Calculated properties

crystal; symmetry; case; functional; remark; result
pristine Ir(111); -; "surface Ir atom (bonded to 9 Ir, and to N and Si of the adsorbate; level with the adsorbate-free surface's top heavy atom) beside reacted trisilylamine (split into H3NSi3 (on Ir) and 6 × H (on Ir)), coverage 0.98 per nm²"; RPBE ΔSCF on r2SCAN+rVV10 geometries; "its lab check passed, but had no case like this; other products may be lower"; "Ir 4f7/2 core-level binding energy relative to EF (calibrated against one experimental peak) 60.79 eV; Ir 4f7/2 CLS relative to the substrate component -0.02 eV"
isolated neutral Cr–Ta atom pair; -; lowest electronic state found, positive if the Ta end is positive; scalar-relativistic r2SCAN; -; "net electric dipole at a pair distance of 0.3 Å -0.24 D; net electric dipole at a pair distance of 0.35 Å 0.76 D; net electric dipole at a pair distance of 0.4 Å 0.62 D; net electric dipole at a pair distance of 0.45 Å -2.32 D; net electric dipole at a pair distance of 0.5 Å 1.10 D; net electric dipole at a pair distance of 0.6 Å 2.82 D"
TiN; Fm3̄m; Clᵢ defect, most stable site, Cl takes a site of N and pushes that atom out, Cl next to 6 Ti and 6 N, host N displaced off the lattice sites; r²SCAN; -; "Cl vibrational energy ħω (lowest of three modes, frozen host lattice) 41 meV; second-lowest of the three local vibrational mode energies of Cl (host atoms fixed) 44 meV; highest vibrational mode energy ħω of Cl (host atoms fixed) 49 meV"
gas-phase reaction TaF4Cl → TaF3Cl + F; -; -; a collision-limit estimate on CCSD(T)//PBE0-D3(BJ); not checked against measurements; "upper limit of log10 k∞ (k∞ in s⁻¹) at 200 °C -45.3; upper limit of log10 k∞ (k∞ in s⁻¹) at 300 °C -34.3; upper limit of log10 k∞ (k∞ in s⁻¹) at 400 °C -26.6"
transition state of the gas-phase reaction HfCpCl3 + B(OH)(OSiH3)2 → Hf(OB(OSiH3)2)CpCl2 + HCl; -; "singlet path; second reactant: a molecular model of boron's hydroxyl; surface modeled: silica"; ωB97X-D3(BJ); -; "d(Hf–Cl) of the breaking bond 2.83 Å; breaking-bond Hf-Cl MBO 0.41; d(H–O) of the breaking bond 1.41 Å; breaking-bond H-O MBO 0.18; interatomic distance R(Hf-O) of the incipient bond 2.07 Å; Mayer bond order of the incipient Hf···O bond 0.66"
bare Ru(0001); -; "reaction [C2F3O2]* + Ru(tmm)(CO)3 → [C2F3O2]Ru(tmm)(CO)2* + CO (Ru(tmm)(CO)3 = tricarbonyl(trimethylenemethane)ruthenium) at a full inhibitor layer of CF3COOH (bound by CF3COOH → C2O2F3* + ½ H2; 6.3 per nm²), less one molecule per cell,, 1.57 nm² cell"; optB88-vdW//r2SCAN+rVV10; "not checked against measurements; a higher saddle may lie on the way; an unconfirmed saddle"; "transition-state energy referenced to the reactants at infinite separation 2.14 eV; activation barrier from the adsorbed state 2.58 eV"
Hf₀.₅Zr₀.₅O₂:Si (6.25 cat%) in the monoclinic P21/c phase; -; clamped to the polar phase's (111) plane at -1% biaxial strain, in its own lowest orientation, one quasi-random Hf15Zr15Si2O64 cell; r²SCAN; "not checked against measurements; the monoclinic phase is strongly distorted"; relative energy with respect to the ferroelectric Pca2_1 film -19.7 meV per formula unit
gas-phase dissociation HfCl3(OPh)⁺ → HfCl3 + OPh⁺; -; -; ωB97M-V//ωB97X-D3(BJ); not checked against measurements; dissociation energy D_0 4.68 eV
5-cation-layer unsupported (101) slab of anatase TiO₂ (space group I41/amd); -; bare; r2SCAN+rVV10; "not checked against measurements; the k-mesh can miss a band edge"; depth of the bulk conduction band minimum below the mean vacuum level of the two faces 5.19 eV
fragmentation of surface-bound CCCCC into surface-bound CCCC and a carbon adatom on the nickel-terminated (100) face of delta-Ni₂Si (axes chosen so that b < a < c); -; -; rev-vdW-DF2; not checked against measurements; ΔrE for separately adsorbed species 0.61 eV
Sb in place of one Mo atom in the top plane of the Mo(110) surface; -; -; RPBE on rescaled rev-vdW-DF2 geometries; the same calculation in rev-vdW-DF2 missed its lab check on pure metals; "energy change on replacing one molybdenum atom with antimony drawn from gaseous SbH₃ less 3/2 H₂, the removed atom going to solid molybdenum -2.76 eV; energy of segregation from the corresponding site 4.4 Å deep to this site (negative if favorable) -2.60 eV"
second transition state for Si-N bond cleavage in the silicon nitride cluster model Si(NHSiH₃)₂(OH)-NHSiH₃ by H₃PO₄ in water; -; "3 further explicit waters, etchant at 1 mol/L, associative path; at this point: H transfer"; B3LYP-D4/C-PCM; -; "Si–N distance to the leaving group 1.807 Å; imaginary frequency (absolute value) 953 cm^-1"
cleavage of hydrogen from surface-bound CH₂CCHCCH₂, with CH₂CCHCCH and H both staying adsorbed, on RuAl(100) terminated by aluminum; -; -; r2SCAN+rVV10//rev-vdW-DF2; not checked against measurements; ΔrE for separately adsorbed species 0.09 eV
H/Si(111), coverage 2.6 H nm⁻², adsorbed on the clean 2×2 adatom/rest-atom reconstruction; -; 1.53 nm² cell; rev-vdW-DF2//r2SCAN+rVV10; "a rebuilt layer, which a real surface needn't reach; r2SCAN+rVV10 missed its lab check on level shifts"; ΔE_vac vs. the unmodified surface (referenced to the potential deep in the slab) -0.18 eV
4H-SiC; P6₃mc; Cd_Si defect, on the hexagonal site of Si, net spin 1 μB at charge -1 and 0 μB at charge -2; r2SCAN + one-dimensional multiphonon theory with HSE06 coupling; "other routes probably dominate; such values missed their lab check badly, and real capture can be far faster"; electron-capture cross section of the -1 charge state at 300 K, direct multiphonon process 3.3e-24 cm²
H₃O⁺-assisted Si–O bond cleavage by HF in the low-k organosilicate cluster model Si(CH₃)₂(OH)-OSiH₃ in aqueous solution; -; 3 further explicit waters, etchant at 1 mol/L, its parts already together, direct path with no adduct; LC-ωPBE-D3(BJ)/SMD//B3LYP-D4; "this method missed its lab check; the change with temperature is unreliable"; log10 k (Eyring, per bond, k in s⁻¹, 80 °C, 1 M preassociated etchant) -1.2
polar Pca2₁ ZrO₂ with anion-site N at 3.12% and charge-compensating O vacancies at 1.56% of the O sites; -; (001) film at +2% biaxial strain, Zr32O61N2 cell, single domain, axis 1 the long one and 3 along the polarization as counted from fluorite; r2SCAN+rVV10; not checked against measurements; "piezoelectric coefficient e33 -1.87 C/m²; piezoelectric coefficient e31 -2.60 C/m²; piezoelectric coefficient e32 -1.93 C/m²; piezoelectric coefficient e15 -0.46 C/m²; piezoelectric coefficient e24 0.56 C/m²"
Y-doped ferroelectric HfO₂ (Pca21, 6.25% cation substitution, 1.56% of O sites vacant for charge compensation) with dopants filling adjacent (001) cation planes one after another; -; stress-free, Hf30Y2O63 cell; r2SCAN+rVV10; -; "effective coordination number around Y 5.9; mean bond length at Y sites 2.225 Å; effective coordination number around Hf 6.7; mean bond length at Hf sites 2.132 Å; effective coordination number around O 3.4; mean bond length at O sites 2.135 Å"
amorphous InGaZnO_x (In/Ga/Zn molar ratio 2/1/3); -; "In atom (with a share of the trapped electrons; neighbours O at 2.19, 2.31, 2.38 and 2.46 Å; nearest metal Zn at 3.14 Å; 3.68 Å from the defect) at interstitial H (charge -1; as a hydroxyl; nearest metals In at 2.5 Å, Zn at 2.7 Å, In at 2.8 Å, In at 2.8 Å and In at 3.1 Å)"; r²SCAN; "not checked against measurements; a learned potential made the glass; it may ionize in a larger cell; metals trap two of the electrons, and in HSE06 such forms are almost never as stable as charge +1; includes a lasting rearrangement of the glass; without the cell's charged background, about 0.2 eV higher per unit of positive charge; with the core hole its sign may differ"; "initial-state In 1s core-level binding energy shift relative to the In average in the defect-free film 0.15 eV; initial-state In 1s core-level binding energy shift relative to the same atom in the defect-free structure -0.02 eV"
Al; Fm3̄m; Nᵢ defect, under 1 bar of N2, if no compound forms; r²SCAN; "this method missed its lab check on heats of solution; beyond the dilute limit, so only a formal value"; "log10 of the equilibrium concentration of dissolved N in atoms per host atom at 100 °C 6.7; log10 of the equilibrium concentration of dissolved N in atoms per host atom at 400 °C 1.8; log10 of the equilibrium concentration of dissolved N in atoms per host atom at 800 °C -0.4"
monoclinic (P21/c) HfO2 with Ti on 6.25% of the cation sites; -; clamped to the polar phase's (111) plane at 0% biaxial strain, in its own lowest orientation, one quasi-random Hf30Ti2O64 cell; r2SCAN+rVV10; the monoclinic phase is strongly distorted; "mean atomic charge of Ti from Bader analysis 2.37 e; mean atomic charge of Hf from Bader analysis 2.73 e; mean atomic charge of O from Bader analysis -1.35 e"
reaction Al(C2H5)2(EtCp)* → Al(C2H5)2* + (EtCp)* on Al/Co-terminated CoAl(110); -; -; RPBE//rev-vdW-DF2; may include the slab's own magnetism; "activation energy (Ea) relative to the adsorbed reactant state 0.19 eV; transition-state energy relative to the gas-phase reactant -0.38 eV"
the aqueous oxidation of the Si-H bond of Si(SiH3)3-H (a cluster model of silicon) by H2O2 with HF; -; 3 further explicit waters, etchant at 1 mol/L, its parts already together, one-step oxidation; ωB97M-V/SMD//B3LYP-D4; "this method missed its lab check; probably too high, as this functional overestimates saddles with a long O-O bond"; electronic energy of the transition state relative to the separated reactants (Si-O forms, H-O forms, Si-H breaks, O-O breaks and 4 H transfers) 124.3 kJ/mol
Ti-doped tetragonal HfO₂ (P42/nmc) with 12.5% of the cation sites substituted; -; clamped to the polar phase's (001) plane at +2% biaxial strain, in its own lowest orientation, one quasi-random Hf28Ti4O64 cell; GGA-PBEsol; "the same calculation in r2SCAN+rVV10 missed its lab check; the tetragonal cell is distorted, and is tetragonal only on average"; "tr(ε^S)/3 (static, relative) 31.8; out-of-plane static dielectric constant (constant strain, c axis in plane) 33.5; smallest principal static relative permittivity, strain-clamped 18.8; intermediate principal static κ at fixed strain 33.4; highest principal component of the static clamped-strain permittivity 43.1"